First-principles data

r2SCAN meta-GGA run on Al2Y in Fd-3m, pair made of interstitial N and an Al vacancy (remark: not checked against measurements) finished: formation energy relative to that of N's most stable site (extreme Al-rich limit, where a native defect costs no energy) = 2.27 eV, formation energy relative to that of N's most stable site (extreme Y-rich limit, where a native defect costs no energy) = 0.93 eV, formation energy relative to that of N's most stable site (chemical potentials midway between their two extremes) = 1.60 eV
GGA-PBEsol run on Al4Ca in I4/mmm, pair made of interstitial N and an Al vacancy, vacancy on the 4e Al site, in a hole beside the vacant site (remark: not checked against measurements) finished: formation energy relative to that of N's most stable site (extreme Al-rich limit, where a native defect costs no energy) = 0.48 eV, formation energy relative to that of N's most stable site (extreme Ca-rich limit, where a native defect costs no energy) = 0.00 eV, formation energy relative to that of N's most stable site (chemical potentials midway between their two extremes) = 0.22 eV
GGA-PBEsol run on Rh2Si in Pnma, off-center N_Rh, Rh 4c site with nearest-neighbor Si at 2.39 Å (remark: not checked against measurements) finished: formation energy relative to that of N's most stable site (extreme Si-rich limit, where a native defect costs no energy) = 0.51 eV
r2SCAN meta-GGA run on titanium disilicide in Cmcm, pair made of interstitial N and a Si vacancy, 4c-site Si vacancy, first neighbor Si at 2.38 Å (remark: not checked against measurements) finished: formation energy relative to that of N's most stable site (extreme Ti-rich limit, where a native defect costs no energy) = 0.00 eV, formation energy relative to that of N's most stable site (extreme Si-rich limit, where a native defect costs no energy) = 1.53 eV, formation energy relative to that of N's most stable site (chemical potentials midway between their two extremes) = 0.00 eV